DFT results

## intermetallic Mn2Al3 [P4132], 600 K
r2SCAN meta-GGA results
percentage ratio of third-order to harmonic forces under classical thermal sampling: 22
percentage share of four-phonon interactions in the scattering of heat-conducting phonons: 6
percentage contribution of tunneling to thermal conductivity: 20

## Rb2TiI6O18 [R-3], 600 K
r2SCAN meta-GGA results
percentage ratio of third-order to harmonic forces under classical thermal sampling: 23
percentage share of four-phonon interactions in the scattering of heat-conducting phonons: 18
percentage contribution of tunneling to thermal conductivity: 59

## Ca2P2Se6 [R-3], at 600 K
r2SCAN+rVV10 results
percentage ratio of third-order to harmonic forces under classical thermal sampling: 24
percentage share of four-phonon interactions in the scattering of heat-conducting phonons: 20
percentage contribution of tunneling to thermal conductivity: 12

## Sn3IrS8 (tin iridium sulfide) [C2/m], 600 K
r2SCAN+rVV10 results
percentage ratio of third-order to harmonic forces under classical thermal sampling: 23
percentage share of four-phonon interactions in the scattering of heat-conducting phonons: 10
percentage contribution of tunneling to thermal conductivity: 5